First-principles data

formula, space group, system, method, result, expt.
Gd3Ga5O12, Ia-3d, -, r2SCAN, formation energy -2.8 eV/atom, -
SrMgSnSe4, #43, on the r2SCAN+rVV10 structure, LC-ωPBE, calculated band gap 7.5 eV, SrMgSnSe4 (orthorhombic): band gap 1.8 eV